Computed values

Calculations on orthorhombic CaPdSn in Pnma with r2SCAN yield an ε′(633 nm) of -1.9 and an imaginary part of the dielectric constant at a wavelength of 633 nm of 11.